DFT results

formula; symmetry; case; functional; remark; isotropic ²⁹Si hyperfine coupling a [MHz]; axial ²⁹Si hyperfine coupling b (A∥ = a + 2b) [MHz]
4H-SiC; P63mc; Al on Si's site next to Cl on C's site, 4H polytype, charge -1, spin 1/2, on the hexagonal site of C and the quasi-cubic site of Si, about C1 symmetry, nucleus: Si with 4 C at 1.88 to 1.90 Å, 2.65 Å from the atom with the most spin; DD-PBE0 on HSE06 geometries; "rough, as it's sensitive to the k-mesh; the isotropic part lacks core polarization"; -29.0; -1.32